First-principles data

* Mg2ScPd2 in P-3m1, trigonal, substitutional copper on the magnesium site (CuMg), 1-in-12 replacement: r2SCAN+SOC (remark: doubtful: it includes the strain energy of another functional's geometry) substitution energy 0.86 eV
* Sc3FeSi3 in C2/m, Ti substituting for Sc (10-fold site), 1 in 18: OFR2 (remark: doubtful: it includes the strain energy of another functional's geometry) substitution energy 0.36 eV
* Al3N2P in Cm, Si substituting for Al (site 5 of 6), 1 in 36: HSE06 (remark: doubtful: the cell isn't fully relaxed) substitution energy 1.35 eV
* SrCa7 in Fm-3m, cubic, substitutional barium on the strontium site (BaSr), 1-in-4 replacement: MACE-MPA-0 (machine-learned potential) substitution energy 0.08 eV